Simulation summary

Within r²SCAN+U, NbV3(PO4)6 in P1 is found to have a second-order elastic constant C24 of 5.5 GPa, a second-order elastic constant C25 of -5.4 GPa, a second-order elastic constant C26 of 2.1 GPa, a second-order elastic constant C34 of -0.2 GPa, a second-order elastic constant C35 of -5.5 GPa and a second-order elastic constant C36 of 2.6 GPa.
Within r²SCAN, orthorhombic ScCrCo₂Sb₂ in Pmn2₁ is found to have a second-order elastic constant C44 of 59.6 GPa, a second-order elastic constant C55 of 61.0 GPa and a second-order elastic constant C66 of 67.7 GPa.
Within r²SCAN, Y2TaB6 in P6/mmm is found to have a second-order elastic constant C11 of 414 GPa, a second-order elastic constant C12 of 61.3 GPa, a second-order elastic constant C13 of 120 GPa, a second-order elastic constant C33 of 380 GPa and a second-order elastic constant C44 of 212 GPa.
orthorhombic EuMnOSe in Cmc2₁ was studied in r²SCAN, where its second-order elastic constant C44 equals 19.9 GPa, its second-order elastic constant C55 equals 21.5 GPa and its second-order elastic constant C66 equals 41.1 GPa.
Within r²SCAN+rVV10, inverse perovskite Sr₃PbO is found to have a second-order elastic constant C11 of 99.1 GPa, a second-order elastic constant C12 of 23.5 GPa and a second-order elastic constant C44 of 42.5 GPa.
SrMnRhO6 in P312 was studied in r²SCAN, where its second-order elastic constant C11 equals 221 GPa, its second-order elastic constant C12 equals 111 GPa, its second-order elastic constant C13 equals 65.8 GPa, its second-order elastic constant C33 equals 115 GPa, its second-order elastic constant C44 equals 42.5 GPa and its second-order elastic constant C15 equals -17.2 GPa.
monoclinic Y₂VMoSi₂C in Cm was studied in r²SCAN, where its second-order elastic constant C44 equals 113 GPa, its second-order elastic constant C55 equals 82.3 GPa, its second-order elastic constant C66 equals 82.7 GPa, its second-order elastic constant C15 equals 30.2 GPa, its second-order elastic constant C25 equals -2.0 GPa and its second-order elastic constant C35 equals -0.7 GPa.
Within r²SCAN+U, monoclinic La₂NiRhO₆ in C2/m is found to have a second-order elastic constant C44 of 44.2 GPa, a second-order elastic constant C55 of 75.4 GPa, a second-order elastic constant C66 of 41.3 GPa, a second-order elastic constant C15 of -16.6 GPa, a second-order elastic constant C25 of -22.4 GPa and a second-order elastic constant C35 of -15.2 GPa.
Within r²SCAN, orthorhombic NbMoPd₆ in Pmm2 is found to have a second-order elastic constant C11 of 363 GPa, a second-order elastic constant C12 of 136 GPa, a second-order elastic constant C13 of 158 GPa, a second-order elastic constant C22 of 384 GPa, a second-order elastic constant C23 of 153 GPa and a second-order elastic constant C33 of 351 GPa.
orthorhombic Cs₂C₃HO₃N₃·2H₂O in Imm2 was studied in r²SCAN, where its second-order elastic constant C11 equals 25.0 GPa, its second-order elastic constant C12 equals 17.6 GPa, its second-order elastic constant C13 equals 8.9 GPa, its second-order elastic constant C22 equals 40.8 GPa, its second-order elastic constant C23 equals 11.4 GPa and its second-order elastic constant C33 equals 79.2 GPa.
monoclinic Nb₂NiAs in P2₁/m was studied in r²SCAN, where its second-order elastic constant C46 equals -20.1 GPa.
triclinic CuPtF₆ in P1̄ was studied in r²SCAN, where its second-order elastic constant C11 equals 63.6 GPa, its second-order elastic constant C12 equals 24.2 GPa, its second-order elastic constant C13 equals 41.0 GPa, its second-order elastic constant C22 equals 58.9 GPa, its second-order elastic constant C23 equals 43.9 GPa and its second-order elastic constant C33 equals 99.5 GPa.
PdPtSe4 in C2/m was studied in r²SCAN+rVV10, where its second-order elastic constant C44 equals 29.5 GPa, its second-order elastic constant C55 equals 26.8 GPa, its second-order elastic constant C66 equals 49.7 GPa, its second-order elastic constant C15 equals -17.0 GPa, its second-order elastic constant C25 equals -18.1 GPa and its second-order elastic constant C35 equals -32.4 GPa.
HfVSi in P4/nmm was studied in r²SCAN, where its second-order elastic constant C11 equals 220 GPa, its second-order elastic constant C12 equals 191 GPa, its second-order elastic constant C13 equals 92.5 GPa, its second-order elastic constant C33 equals 355 GPa, its second-order elastic constant C44 equals 118 GPa and its second-order elastic constant C66 equals 170 GPa.
orthorhombic La₂Ga₂Ge in Cmcm was studied in r²SCAN, where its second-order elastic constant C11 equals 113 GPa, its second-order elastic constant C12 equals 32.6 GPa, its second-order elastic constant C13 equals 53.2 GPa, its second-order elastic constant C22 equals 149 GPa, its second-order elastic constant C23 equals 39.2 GPa and its second-order elastic constant C33 equals 112 GPa.
Within r²SCAN+rVV10, monoclinic K₃ErCl₆ in P2₁/c is found to have a second-order elastic constant C46 of -1.1 GPa.